step in which adsorbed NH2 and adsorbed O react to give adsorbed NH and adsorbed OH on Ir(100) by harmonic transition-state theory on r²SCAN+rVV10//rev-vdW-DF2 (remark: the same calculation in rev-vdW-DF2 missed its lab check on barriers; a lower minimum lies just before the saddle) -> log10 of the forward rate constant in s⁻¹ at 200 °C, per site at unit coverages 10.4, log10 of the forward rate constant in s⁻¹ at 300 °C, per site at unit coverages 10.8, log10 of the forward rate constant in s⁻¹ at 400 °C, per site at unit coverages 11.0
splitting of surface-bound HCHO into surface-bound CH2 and O on the molybdenum (110) surface already carrying 2.3 ethylcyclopentadienyl ligands per square nanometer, slab area 1.75 × 10⁻¹⁴ cm² per cell by harmonic transition-state theory on RPBE//rev-vdW-DF2 -> decadic logarithm of the forward rate coefficient in s⁻¹ at 200 °C 8.2, decadic logarithm of the forward rate coefficient in s⁻¹ at 300 °C 9.1, decadic logarithm of the forward rate coefficient in s⁻¹ at 400 °C 9.7, log10 k_b (s⁻¹ per site, unit coverages) at 300 °C -1.7
reaction ZrBr4* + Al* → ZrBr3* + AlBr* on Al-terminated D023-ZrAl3(110) by harmonic transition-state theory on optB88-vdW//rev-vdW-DF2 (remark: the same calculation in rev-vdW-DF2 missed its lab check on barriers; the saddle is only one stage's, and another may be higher; the barrier may be too low, as DFT didn't follow the whole path; DFT didn't follow the whole path) -> log10 of the forward rate constant in s⁻¹ at 200 °C, per site at unit coverages 2.8, log10 of the forward rate constant in s⁻¹ at 300 °C, per site at unit coverages 4.6, log10 of the forward rate constant in s⁻¹ at 400 °C, per site at unit coverages 5.8, log10 k_b (s⁻¹ per site, unit coverages) at 300 °C 10.0
reaction Ru(dmbd)(CO)3* → Ru(CH3C(CH2)C(CH2)CH2)(CO)3* + H* on Ru(10-15), dmbd: 2,3-dimethylbutadiene by harmonic transition-state theory on optB88-vdW//rev-vdW-DF2 (remark: the same calculation in rev-vdW-DF2 missed its lab check on barriers; it probably has a faster way to split) -> decadic logarithm of the forward rate coefficient in s⁻¹ at 200 °C 7.9, decadic logarithm of the forward rate coefficient in s⁻¹ at 300 °C 8.7, decadic logarithm of the forward rate coefficient in s⁻¹ at 400 °C 9.2, log10 k_b (s⁻¹ per site, unit coverages) at 300 °C 7.0
the reaction (Cp)* → cyclo[CCHCHCHCH]* + H* on Al/Ru-terminated RuAl(110) by harmonic transition-state theory on rev-vdW-DF2 (remark: this method missed its lab check on barriers) -> decadic logarithm of the forward rate coefficient in s⁻¹ at 200 °C 8.0, decadic logarithm of the forward rate coefficient in s⁻¹ at 300 °C 8.9, decadic logarithm of the forward rate coefficient in s⁻¹ at 400 °C 9.5, log10 k_b (s⁻¹ per site, unit coverages) at 300 °C 8.4
CH3CH2CH3* → CH3CH2CH2* + H* on Co/Si-terminated CoSi2(110) by harmonic transition-state theory on optB88-vdW//rev-vdW-DF2 (remark: the same calculation in rev-vdW-DF2 missed its lab check on barriers) -> decadic logarithm of the forward rate coefficient in s⁻¹ at 200 °C 1.8, decadic logarithm of the forward rate coefficient in s⁻¹ at 300 °C 3.5, decadic logarithm of the forward rate coefficient in s⁻¹ at 400 °C 4.8, log10 k_b (s⁻¹ per site, unit coverages) at 300 °C 5.3, log10 of the reactive uptake coefficient per gas-surface collision at T = 300 °C -8.0
splitting of chemisorbed CH3NHCH2CH2N(CH3)CH3 into adsorbed CH3N(CH3)CH2CH2NCH3 and a hydrogen adatom on Al-terminated Ni2Al3(10-11) by harmonic transition-state theory on rev-vdW-DF2 (remark: this method missed its lab check on barriers) -> decadic logarithm of the forward rate coefficient in s⁻¹ at 200 °C 8.0, decadic logarithm of the forward rate coefficient in s⁻¹ at 300 °C 8.9, decadic logarithm of the forward rate coefficient in s⁻¹ at 400 °C 9.6, log10 k_b (s⁻¹ per site, unit coverages) at 300 °C 0.7, log10 of the reactive uptake coefficient per gas-surface collision at T = 300 °C 0.0
the reaction AlI3* → AlI2* + I* on Al/Cu-terminated θ-CuAl2(101) by harmonic transition-state theory on optB88-vdW//rev-vdW-DF2 (remark: the same calculation in rev-vdW-DF2 missed its lab check on barriers) -> decadic logarithm of the forward rate coefficient in s⁻¹ at 200 °C 12.3, decadic logarithm of the forward rate coefficient in s⁻¹ at 300 °C 12.3, decadic logarithm of the forward rate coefficient in s⁻¹ at 400 °C 12.3, log10 k_b (s⁻¹ per site, unit coverages) at 300 °C 11.7, log10 of the reactive uptake coefficient per gas-surface collision at T = 300 °C 0.0
the reaction SiH3Cl* → SiH3* + Cl* on Si-terminated tetragonal WSi2(112) precovered with 6.4 Br per nm², 1.24 nm² cell by harmonic transition-state theory on optB88-vdW//rev-vdW-DF2 (remark: the same calculation in rev-vdW-DF2 missed its lab check on clean surfaces' barriers; the surface itself rearranges; the layer has a lower arrangement that the search missed; the layer rearranges into a higher form than its reference, and a lower one may exist) -> decadic logarithm of the forward rate coefficient in s⁻¹ at 200 °C -7.4, decadic logarithm of the forward rate coefficient in s⁻¹ at 300 °C -4.1, decadic logarithm of the forward rate coefficient in s⁻¹ at 400 °C -1.7
the reaction Pt(CH3)3(Cp)* + H* → Pt(CH3)2(Cp)* + CH4* on Pt(111) by harmonic transition-state theory on r²SCAN+rVV10//rev-vdW-DF2 (remark: the same calculation in rev-vdW-DF2 missed its lab check on barriers) -> log10 of the forward rate constant in s⁻¹ at 200 °C, per site at unit coverages -3.3, log10 of the forward rate constant in s⁻¹ at 300 °C, per site at unit coverages -0.4, log10 of the forward rate constant in s⁻¹ at 400 °C, per site at unit coverages 1.6
splitting of surface-bound CH3CH2OH into surface-bound CH3CHOH and H on the rhodium (111) surface already carrying 1.9 ethylcyclopentadienyl ligands per square nanometer, slab area 1.57 × 10⁻¹⁴ cm² per cell by harmonic transition-state theory on RPBE//rev-vdW-DF2 (remark: the reactant is unbound in this method, so this means little) -> decadic logarithm of the forward rate coefficient in s⁻¹ at 200 °C 6.2, decadic logarithm of the forward rate coefficient in s⁻¹ at 300 °C 7.3, decadic logarithm of the forward rate coefficient in s⁻¹ at 400 °C 8.1
reaction Ti(N(CH3)2)2Cl* → Ti(N(CH3)2)Cl* + N(CH3)2* on Si/Ti-terminated C54-TiSi2(131) (axes a < b < c) by harmonic transition-state theory on optB88-vdW//rev-vdW-DF2 (remark: the same calculation in rev-vdW-DF2 missed its lab check on barriers) -> decadic logarithm of the forward rate coefficient in s⁻¹ at 200 °C 2.0, decadic logarithm of the forward rate coefficient in s⁻¹ at 300 °C 4.0, decadic logarithm of the forward rate coefficient in s⁻¹ at 400 °C 5.4, log10 k_b (s⁻¹ per site, unit coverages) at 300 °C 2.9
step in which adsorbed cyclo[CH2CH2CH2CH2CH] gives up H to the Mo/Si-terminated MoSi2(110) surface of tetragonal MoSi2, leaving cyclo[CH2CH2CH2CHCH]* by harmonic transition-state theory on r²SCAN+rVV10//rev-vdW-DF2 (remark: the same calculation in rev-vdW-DF2 missed its lab check on barriers; only an estimate, as no saddle converged) -> decadic logarithm of the forward rate coefficient in s⁻¹ at 200 °C 7.7, decadic logarithm of the forward rate coefficient in s⁻¹ at 300 °C 8.6, decadic logarithm of the forward rate coefficient in s⁻¹ at 400 °C 9.2, log10 k_b (s⁻¹ per site, unit coverages) at 300 °C 7.1
surface reaction SiH3N(CH3)2_ad → SiH2N(CH3)2_ad + H_ad on Si-terminated NbSi2(10-12) in the presence of 6.5 coadsorbed Br per nm², slab area 1.53 × 10⁻¹⁴ cm² per cell by harmonic transition-state theory on optB88-vdW//rev-vdW-DF2 (remark: the same calculation in rev-vdW-DF2 missed its lab check on clean surfaces' barriers; the surface itself rearranges; the layer rearranges into a higher form than its reference, and a lower one may exist; getting through the layer probably has a higher barrier; may be too fast, as any rise to the separated fragments isn't counted) -> decadic logarithm of the forward rate coefficient in s⁻¹ at 200 °C 2.1, decadic logarithm of the forward rate coefficient in s⁻¹ at 300 °C 3.3, decadic logarithm of the forward rate coefficient in s⁻¹ at 400 °C 4.1, log10 γ (reaction probability per gas-phase collision with the surface, no blocking by the layer, 300 °C) -8.3
the reaction AlHCl* → AlCl* + H* on Al-terminated NiAl(100) by harmonic transition-state theory on rev-vdW-DF2 (remark: this method missed its lab check on barriers) -> decadic logarithm of the forward rate coefficient in s⁻¹ at 200 °C 9.6, decadic logarithm of the forward rate coefficient in s⁻¹ at 300 °C 10.3, decadic logarithm of the forward rate coefficient in s⁻¹ at 400 °C 10.7, log10 k_b (s⁻¹ per site, unit coverages) at 300 °C 7.5
SiI3N(C(CH3)(NCH3))(CH3)* → SiI2N(C(CH3)(NCH3))(CH3)* + I* step on NiSi(010) (Ni/Si termination, axes b < a < c) by harmonic transition-state theory on rev-vdW-DF2 (remark: this method missed its lab check on barriers; a lower, chelated state may have been missed) -> decadic logarithm of the forward rate coefficient in s⁻¹ at 200 °C 11.0, decadic logarithm of the forward rate coefficient in s⁻¹ at 300 °C 11.4, decadic logarithm of the forward rate coefficient in s⁻¹ at 400 °C 11.7